Simulation summary

| Compound | Space group | Case | Method | Volume [Å³ per atom] |
|---|---|---|---|---|
| ordered Sc₀.₂Al₀.₈N | I-4m2 | - | r²SCAN | 11.2 |
| NaAlAsH | P6₃mc | at 6 GPa | PBEsol+D3(BJ)-ATM | 15.5 |
| LiMgPtSb | F-43m | - | HSE06 | 16.9 |
| Y₆MoO₁₂ | R-3 | -3% uniaxial strain along [11-20] | PET-MAD-S 1.6 (machine-learned potential) | 13.3 |